First-principles data

Formula & Case & Method & Remark & Lasting change in total energy on going from the undisturbed target and free incident particle to the relaxed target plus any departed particles at rest [eV] \\
\hline
Cl-passivated 2×1 Si(100) surface with each dimer atom capped by a single Cl & one impact of a neutral 25 eV Ar atom, incident along the normal, aimed at a point 0.1 Å from the highest Si atom, on a line that passes 0.75 Å from Cl 1.9 Å above the top and 0.10 Å from Si at the top, slab at 0 K & RPBE on r2SCAN geometries & not checked against measurements; a longer run might end differently; one trajectory, not a mean; too near zero to tell its sign & 0.09 \\
fluorinated monoclinic HfO2(-111) surface with 18.3 F atoms per nm² & one impact of a neutral 5 eV Cl atom, incident along the normal, on a line that passes 1.14 Å from F 1.0 Å above the top and 1.30 Å from Hf 0.5 Å below the top, slab at 0 K & r2SCAN+rVV10 on r2SCAN geometries & not checked against measurements; one trajectory, not a mean; too near zero to tell its sign & 0.08 \\